PET-MAD-S 1.6 (machine-learned potential) gives ordered NbAs0.5P0.5 (Imm2, #44) a Hill-averaged shear modulus G_H of 93.18 GPa and an E_Hill of 234.8 GPa.
PBE+D3(BJ) predicts that a 2D sheet of Ga3TeSe2 (remark: doubtful: it includes the strain energy of another functional's geometry) has a formation energy per atom of -0.41 eV per atom.